Simulation summary

Crystal	Space group	System	Theory	Result
CuMg₃AlTe₅	C222	point defect Ni_{Cu}	the study of a defect (r²SCAN+rVV10, against HSE06's band edges)	defect's formation energy in mid-gap, under the growth that favours it 0.77 eV
Ac2MgGeO6	R-3	interstitial Ru	the study of a defect (r²SCAN, against HSE06's band edges)	defect's formation energy in mid-gap, under the growth that favours it 7.11 eV; mid-gap cost of interstitial Ru from its element 7.11 eV